First-principles data

Q: What does DD-RSH-CAM give for the molybdenum interstitial (Mo<sub>i</sub>) in Al<sub>7</sub>BN<sub>8</sub> (No. 8) (chemically ordered alloy)?
A: The distance between Mo and its nearest neighbor N in the +5 charge state is 1.72 Å, the distance between Mo and its nearest neighbor N in the +3 charge state is 1.77 Å, the distance between Mo and its nearest neighbor N in the +2 charge state is 1.95 Å, the distance between Mo and its nearest neighbor B in the +1 charge state is 1.86 Å, the distance between Mo and its nearest neighbor B in the 0 charge state is 1.78 Å and the distance between Mo and its nearest neighbor B in the -1 charge state is 1.81 Å.